Q: What does PET-OMat-S (machine-learned potential) give for GaInNAs [No. 31] (-3% biaxial strain in (001), no Poisson relaxation)?
A: The energy relative to the unstrained structure is 21.55 meV/atom and the avg. in-plane stress (+ = tension) is -6.319 GPa.

Task: estimate the r2SCAN result for ScGaAlN3 [No. 156] ([1-100] axis strained uniaxially by -1%).
Answer: a-axis length 3.006 angstrom, length of lattice vector c 7.355 angstrom, density 5.263 g/cm^3, mean distance to the closest neighbouring atom 2.089 angstrom, shortest bond length from Sc to its first coordination sphere 2.182 angstrom and distance from scandium to the furthest atom in its first coordination sphere 2.199 angstrom

Task: estimate the PBEsol result for Ta2Ti3Ir [No. 166] (remark: without LO-TO splitting).
Answer: highest phonon wavenumber at q = 0 (without LO–TO splitting) 429 cm^-1

Q: What does r²SCAN+D3(BJ) give for InAlS3 [C2/m]?
A: The lowest zone-centre optic mode frequency (negative when imaginary) is 49.37 cm^-1.